Calculated properties

r2SCAN+rVV10 run on amorphous Hf59Ta34Ge7 oxide (remark: a learned potential made the glass) finished: density (d) = 8.332 g/cm^3, Young's modulus = 114 GPa, mean cation coordination number = 6.02, average bond length = 2.050 angstrom, ΔE_form = -3.33 eV atom⁻¹
r2SCAN run on a-Ti0.52Nb0.24Ge0.15Ta0.09O2.165 (remark: a learned potential made the glass) finished: low-frequency dielectric constant = 23.6
r2SCAN+rVV10 run on a-Ga0.19Ge0.05S0.76 (remark: a learned potential made the glass) finished: density (d) = 2.660 g/cm^3, Young's modulus = 18.6 GPa, average bond length = 2.225 angstrom, ΔE_form = -0.286 eV atom⁻¹
r2SCAN+rVV10 run on amorphous Ga60Ge20Sn20 oxide (remark: a learned potential made the glass) finished: density (d) = 5.459 g/cm^3, Young's modulus = 111 GPa, mean cation coordination number = 4.88, average bond length = 1.925 angstrom, ΔE_form = -1.88 eV atom⁻¹
r2SCAN with HSE06's shift run on a-Ge0.34As0.3Te0.36 (remark: a learned potential made the glass; this method failed a lab check: Tauc gap, between like materials) finished: calculated Tauc optical gap = 0.560 eV
r2SCAN+rVV10 run on a-Ga0.17Ge0.1Te0.43S0.3 (remark: a learned potential made the glass) finished: density (d) = 4.573 g/cm^3, Young's modulus = 23.4 GPa, average CN = 2.78, average bond length = 2.501 angstrom, ΔE_form = -0.253 eV atom⁻¹
r2SCAN with HSE06's shift run on a-Ge–Te (10 at.% Ge and 90 at.% Te) (remark: a learned potential made the glass; this method failed a lab check: Tauc gap, between like materials) finished: calculated Tauc optical gap = 0.588 eV
r2SCAN run on a-Ti0.65Ta0.35O2.175 (remark: a learned potential made the glass) finished: low-frequency dielectric constant = 24.4
r2SCAN with HSE06's shift run on a-As0.31Te0.17Se0.52 (remark: a learned potential made the glass; this method failed a lab check: Tauc gap, between like materials) finished: calculated Tauc optical gap = 1.13 eV
r2SCAN+rVV10 run on a-Ge0.34Sb0.06Te0.48Se0.12 (remark: a learned potential made the glass) finished: density (d) = 5.405 g/cm^3, Young's modulus = 25.1 GPa, average CN = 2.79, average bond length = 2.668 angstrom, ΔE_form = -0.00210 eV atom⁻¹
r2SCAN+rVV10 run on amorphous Ti49Te51 oxide (remark: a learned potential made the glass) finished: density (d) = 4.745 g/cm^3, Young's modulus = 64.3 GPa, mean cation coordination number = 4.64, average bond length = 1.934 angstrom, ΔE_form = -2.17 eV atom⁻¹
r2SCAN+rVV10 run on amorphous Ge30Te53Se17 (remark: a learned potential made the glass) finished: density (d) = 5.129 g/cm^3, Young's modulus = 19.3 GPa, average CN = 2.66, average bond length = 2.598 angstrom, ΔE_form = -0.000605 eV atom⁻¹
r2SCAN+rVV10 run on a-Si–C (66 at.% Si and 34 at.% C, 2.208 g/cm3) (remark: a learned potential made the glass) finished: Young's modulus = 130 GPa, average bond length = 2.077 angstrom, ΔE_form = 0.332 eV atom⁻¹, p = -6.2 GPa
r2SCAN with HSE06's shift run on a-Ge0.21Te0.12Se0.47S0.2 (remark: a learned potential made the glass; this method failed a lab check: Tauc gap, between like materials) finished: calculated Tauc optical gap = 1.59 eV
r2SCAN with HSE06's shift run on a-Ge0.16Se0.54S0.3 (remark: a learned potential made the glass) finished: refractive index at 1550 nm = 2.286
r2SCAN+rVV10 run on a-In0.46Zn0.37Sn0.17Ox (remark: a learned potential made the glass) finished: density (d) = 6.448 g/cm^3, Young's modulus = 108 GPa, mean cation coordination number = 5.16, average bond length = 2.090 angstrom, ΔE_form = -1.71 eV atom⁻¹
r2SCAN run on amorphous As22Ge14Se64 (remark: a learned potential made the glass) finished: low-frequency dielectric constant = 9.79
r2SCAN run on amorphous Ti61La39 oxide (remark: a learned potential made the glass) finished: low-frequency dielectric constant = 27.0
r2SCAN run on glassy 86.4ZnO–6.8Al2O3–6.8In2O3 (mol%) (remark: a learned potential made the glass) finished: low-frequency dielectric constant = 11.8
r2SCAN+rVV10 run on a-Hf0.56Ti0.23Si0.21O2 (remark: a learned potential made the glass) finished: density (d) = 6.705 g/cm^3, Young's modulus = 121 GPa, mean cation coordination number = 5.64, average bond length = 1.999 angstrom, ΔE_form = -3.44 eV atom⁻¹
r2SCAN with HSE06's shift run on a-Ga0.29Sb0.18Se0.29S0.24 (remark: a learned potential made the glass; this method failed a lab check: Tauc gap, between like materials) finished: calculated Tauc optical gap = 1.27 eV
r2SCAN run on a-Ge0.06Si0.06As0.31Se0.57 (remark: a learned potential made the glass) finished: low-frequency dielectric constant = 10.1
r2SCAN with HSE06's shift run on a-Sc0.5Hf0.39Al0.11O1.695 (remark: a learned potential made the glass) finished: calculated Tauc optical gap = 5.46 eV, refractive index at 633 nm = 2.079
r2SCAN run on amorphous lanthanum oxynitride (N/(N+O) = 0.13) (remark: a learned potential made the glass) finished: low-frequency dielectric constant = 27.2
r2SCAN+rVV10 run on a-Ge0.05Sb0.46Te0.31Se0.18 (remark: a learned potential made the glass) finished: density (d) = 5.759 g/cm^3, Young's modulus = 23.2 GPa, average CN = 2.78, average bond length = 2.817 angstrom, ΔE_form = -0.0234 eV atom⁻¹
r2SCAN+rVV10 run on a-Sn0.61Ge0.25In0.14O1.93 (remark: a learned potential made the glass) finished: density (d) = 6.249 g/cm^3, Young's modulus = 117 GPa, mean cation coordination number = 5.61, average bond length = 2.031 angstrom, ΔE_form = -1.74 eV atom⁻¹
r2SCAN with HSE06's shift run on a-Zr0.72Si0.21Al0.07O1.965 (remark: a learned potential made the glass) finished: calculated Tauc optical gap = 5.29 eV, refractive index at 633 nm = 2.020
HSE06 run on a-Ga0.08Ge0.24Sb0.1Se0.58 (remark: a learned potential made the glass) finished: calculated band gap (tail states excluded) = 1.99 eV
a learned potential run on amorphous silicon magnesium oxynitride (Mg/(Si+Mg) = 0.22, N/(N+O) = 0.32) finished: mass per unit volume = 2.655 g/cm^3, atom density = 79.74 atoms/nm³, mean cation coordination number = 4.15
r2SCAN with HSE06's shift run on a-As0.39Te0.09Se0.52 (remark: a learned potential made the glass; this method failed a lab check: Tauc gap, between like materials) finished: calculated Tauc optical gap = 1.35 eV
r2SCAN run on Fe0.63Co0.05Nb0.05B0.27 metallic glass (remark: a learned potential made the glass) finished: density (d) = 7.348 g/cm^3, average CN = 12.0, average bond length = 2.451 angstrom, ΔE_form = -0.0152 eV atom⁻¹
r2SCAN with HSE06's shift run on a-In0.6Sn0.21Ga0.11Zn0.08O1.565 (remark: a learned potential made the glass) finished: refractive index at 633 nm = 2.115